Calculated properties

According to DFT-HSE06, a substitutional sodium impurity at the aluminum site (Na$_{\mathrm{Al}}$) in ordered In$_{0.25}$Al$_{0.75}$As (space group P-43m, no. 215) (ordered alloy) has a Na–As nearest-neighbour bond length for charge 0 of 2.72 angstrom, a displacement of Na from the lattice site in charge state 0 of 0.27 angstrom, a Na–As nearest-neighbour bond length for charge -1 of 2.68 angstrom, a displacement of Na from the lattice site in charge state -1 of 0.28 angstrom, a Na–As nearest-neighbour bond length for charge -2 of 2.66 angstrom and a displacement of Na from the lattice site in charge state -2 of 0.03 angstrom.